Calculated properties

formula & symmetry & case & functional & remark & result \\
\hline
orthorhombic SnPb3STeSe2 & Pmm2, #25 & uniaxially strained by -1% along [100] & DFT-PBEsol & - & energy relative to the unstrained cell 0.509 meV/atom; uniaxial stress, positive in tension -0.556 GPa \\
Sb$_{2}$S$_{2}$Te & R$\bar{3}$m & (0001) in-plane biaxial strain of +1.5%, no out-of-plane cell relaxation & PBEsol+D3 & - & energy relative to the unstrained cell 4.749 meV/atom; mean in-plane stress, positive in tension 1.957 GPa \\
3R-indium monoselenide & - & -1% equibiaxial strain in (0001) & PET-OMat-S+D3(BJ) (machine-learned potential) & - & energy relative to the unstrained cell 1.380 meV/atom; mean in-plane stress, positive in tension -0.756 GPa \\
CaCrMnP$_{2}$ & I$\bar{4}$m2 & -1.5% equibiaxial strain in (100) & PET-OMat-S (machine-learned potential) & - & energy relative to the unstrained cell 2.752 meV/atom; mean in-plane stress, positive in tension -1.862 GPa \\
SrCaHf2N4 & P4mm & +0.8% biaxial strain in the (001) plane & r2SCAN+D3(BJ) & - & energy relative to the unstrained cell 1.400 meV/atom; mean in-plane stress, positive in tension 1.741 GPa \\
CaGe$_{2}$O$_{5}$ & P$\bar{1}$ & +2% equibiaxial strain in (100) & DFT-HSE06 & doubtful: two programs disagree under PBEsol & energy relative to the unstrained cell 8.392 meV/atom \\
Cs$_{2}$H$_{2}$FCl$_{3}$ & Fmm2 & +1.2% strain applied along the [100] axis & AM05 & - & energy relative to the unstrained cell 0.131 meV/atom; uniaxial stress, positive in tension 0.172 GPa \\
Cu$_{2}$Al$_{2}$SeS$_{3}$ & C2 & +2% [010] uniaxial strain, lateral dimensions fixed & DFT-r2SCAN & - & energy relative to the unstrained cell 2.672 meV/atom; uniaxial stress, positive in tension 2.206 GPa \\
MgZn$_{2}$O$_{3}$ & P3m1 & +1% equibiaxial strain in (0001) & PET-OMAD-S+D3(BJ) (machine-learned potential) & - & energy relative to the unstrained cell 1.768 meV/atom; mean in-plane stress, positive in tension 2.398 GPa \\
Sr$_{3}$Al$_{2}$As$_{3}$P & C2 & -1.2% strain applied along the [100] axis & BEEF-vdW & - & energy relative to the unstrained cell 0.893 meV/atom; uniaxial stress, positive in tension -0.852 GPa \\
CaSnO3 & Cmcm & -2% uniaxial strain along [100] & rigid-ion Morse (force field) & - & energy relative to the unstrained cell 4.859 meV/atom; uniaxial stress, positive in tension -6.447 GPa \\
rutile tin dioxide & - & +0.75% equibiaxial strain in (100) & DFT-PBEsol & - & energy relative to the unstrained cell 1.017 meV/atom; mean in-plane stress, positive in tension 1.913 GPa \\
HgZn$_{3}$Se$_{2}$Te$_{2}$ & R3m & -1% strain applied along the [1$\bar{1}$00] axis & PBEsol+D3 & - & energy relative to the unstrained cell 0.323 meV/atom; uniaxial stress, positive in tension -0.406 GPa \\
2H-ScCuO$_{2}$ & - & -3% strain applied along the [1$\bar{1}$00] axis & rigid-ion Morse (force field) & - & energy relative to the unstrained cell 7.227 meV/atom; uniaxial stress, positive in tension -6.051 GPa \\
InGaBP$_{3}$ & P6$_{3}$mc & -2% equibiaxial strain in (0001) & r2SCAN+rVV10 & - & energy relative to the unstrained cell 9.220 meV/atom; mean in-plane stress, positive in tension -4.066 GPa \\
MgCdSnS$_{3}$ & P3m1 & +1% equibiaxial strain in (11$\bar{2}$0) & PET-OMat-S (machine-learned potential) & - & energy relative to the unstrained cell 1.355 meV/atom; mean in-plane stress, positive in tension 1.052 GPa \\
2H-SnS2 & P-3m1 & +0.8% biaxial strain in the (10-10) plane & rVV10 & - & energy relative to the unstrained cell 0.729 meV/atom; mean in-plane stress, positive in tension 0.608 GPa \\
B20 RuGe & - & (111) in-plane biaxial strain of +2.25%, no out-of-plane cell relaxation & PET-OMat-S (machine-learned potential) & - & energy relative to the unstrained cell 17.25 meV/atom; mean in-plane stress, positive in tension 7.938 GPa \\
LuScAu$_{2}$O$_{6}$ & P2/m & +3% equibiaxial strain in (100) & DFT-PBEsol & - & energy relative to the unstrained cell 24.67 meV/atom; mean in-plane stress, positive in tension 9.524 GPa \\
platinum pernitride & Pa$\bar{3}$ & -1.5% strain applied along the [001] axis & DFT-r2SCAN & - & energy relative to the unstrained cell 5.108 meV/atom; uniaxial stress, positive in tension -11.91 GPa \\
Ba$_{4}$P$_{2}$O & Cmce & -0.5% equibiaxial strain in (001) & optB88-vdW & - & energy relative to the unstrained cell 0.278 meV/atom; mean in-plane stress, positive in tension -0.288 GPa \\
monoclinic ordered Rb0.5K1.5ZnAsH & Pm, #6 & uniaxially strained by -1.2% along [001] & SevenNet-l3i5+D3(BJ) (machine-learned potential) & - & energy relative to the unstrained cell 0.102 meV/atom; uniaxial stress, positive in tension -0.103 GPa \\
LiI & P-3m1 & +0.5% uniaxial strain along [1-100] & rev-vdW-DF2 & - & energy relative to the unstrained cell 0.032 meV/atom; uniaxial stress, positive in tension 0.064 GPa \\
anosovite-type tantalum(V) nitride & - & +1.5% equibiaxial strain in (010) & DFT-PBEsol & - & energy relative to the unstrained cell 7.569 meV/atom; mean in-plane stress, positive in tension 6.316 GPa \\
Mn$_{2}$OsSi & Pmmm & +2.4% equibiaxial strain in (100) & MACE-MPA-0 (machine-learned potential) & - & energy relative to the unstrained cell 13.15 meV/atom; mean in-plane stress, positive in tension 7.177 GPa \\
Y2H2SeS3 & Pm & +1.5% uniaxial strain along [010], other dimensions held & vdW-DF3-opt1 & - & energy relative to the unstrained cell 1.074 meV/atom; uniaxial stress, positive in tension 1.154 GPa \\
Ga$_{2}$AlP$_{3}$ & I$\bar{4}$m2 & +2% equibiaxial strain in (001) & DFT-r2SCAN & - & energy relative to the unstrained cell 6.855 meV/atom; mean in-plane stress, positive in tension 2.748 GPa \\
CuPbAsO$_{4}$ & P$\bar{1}$ & +0.75% equibiaxial strain in (001) & PET-OMat-S (machine-learned potential) & doubtful: a label or description may not fit the structure that was computed & energy relative to the unstrained cell 0.277 meV/atom; mean in-plane stress, positive in tension 0.416 GPa \\
HfTi2SiC4 & P3m1 & +1.6% biaxial strain in the (0001) plane, other dimensions held & TM & - & energy relative to the unstrained cell 7.738 meV/atom; mean in-plane stress, positive in tension 6.072 GPa \\
beryllium selenide & P4$_{2}$/mnm & +2% strain applied along the [001] axis & DFT-PBEsol & - & energy relative to the unstrained cell 2.677 meV/atom; uniaxial stress, positive in tension 2.500 GPa \\
In$_{5}$P$_{4}$Sb & I$\bar{4}$m2 & -1% equibiaxial strain in (001) & GFN1-xTB (tight binding) & - & energy relative to the unstrained cell 1.278 meV/atom; mean in-plane stress, positive in tension -0.698 GPa \\
dipotassium ditelluride & Pbam & (001) in-plane biaxial strain of -2.4%, no out-of-plane cell relaxation & DFT-PBEsol & - & energy relative to the unstrained cell 5.113 meV/atom; mean in-plane stress, positive in tension -1.066 GPa \\